formula; system; method; remark; base-10 logarithm of the uptake rate on W(110) relative to Si₃N₄ at 250 °C; base-10 logarithm of the uptake rate on W(110) relative to Si₃N₄ at 400 °C; base-10 logarithm of the uptake rate on W(110) relative to Si₃N₄ at 550 °C
bare W(110) surface versus an amorphous Si₃N₄ surface with 4.3 NH₂ per nm² and 4.3 NH per nm²; "initial uptake of WCl5 after the inhibitor aniline (100 Pa; a layer with a one-molecule gap in each cell wherever it stays), under 10 Pa of precursor"; transition-state theory on optB88-vdW//r²SCAN+rVV10 (no better than guessing on published processes); "r2SCAN+rVV10 missed its lab check on sticking probabilities; first steps on ideal surfaces, not a film's selectivity; one patch of a glass that a learned potential made; the slab has a lower form; this approach missed its lab check on selectivity; uptake on W(110) may be too high"; 0.0; 0.0; 0.0